First-principles data

InPdSr in C2/m was studied in r²SCAN, where its Sr 4d PDOS at E_F (states/eV/Sr atom) equals 0.35, its Pd 4d PDOS at E_F (states/eV/Pd atom) equals 0.21, its In 5s PDOS at E_F (states/eV/In atom) equals 0.064 and its In 5p PDOS at E_F (states/eV/In atom) equals 0.64.

KCuNiF6 in Ima2 was studied in HSE, where its calculated electronic band gap equals 1.9 eV.

Within r2SCAN+SOC, Li3Ra2TaN4 in C2/c is found to have a valence-band spin splitting of 0.00 meV, a valence-band spin-splitting coefficient α of 0.00 eV Å, a conduction-band spin splitting of 0.00 meV and a conduction-band spin-splitting coefficient α of 0.00 eV Å.

BaCu2Pd3 in P6/mmm was studied in r²SCAN, where its plasma energy ħω_p equals 3.36 eV, its RMS Fermi velocity equals 5.13 ×10⁵ m/s, its ρλ equals 24.2 ×10⁻¹⁶ Ω m², its minimum plasma frequency equals 3.05 eV, its maximum plasma energy ħω_p equals 3.92 eV and its resistivity scaling figure of merit ρλ for the best axis equals 21.7 ×10⁻¹⁶ Ω m².

Al2MgPd in Pnma was studied in r²SCAN, where its Pd–Al nearest-neighbor distance equals 2.53 Å and its Mg–Pd nearest-neighbor distance equals 2.67 Å.

V4CrPt5 in P4/mmm was studied in r²SCAN, where its maximum spin moment within an atomic sphere equals 3.14 μB.

Within r²SCAN, FrCuF4 in P4/mbm is found to have a main component V_zz of the EFG tensor at Fr of 0.43 ×10²¹ V/m², an asymmetry parameter of the electric field gradient at Fr of 0.05, a main component V_zz of the EFG tensor at Cu of -22.4 ×10²¹ V/m², an asymmetry parameter of the electric field gradient at Cu of 0.03, a Cu quadrupolar coupling constant C_Q (absolute value) of 119 MHz and a max. NQR freq. (Cu) of 59.6 MHz.

AgMnS4Zr in Imma was studied in r²SCAN, where its calculated electronic band gap equals 0.1 eV.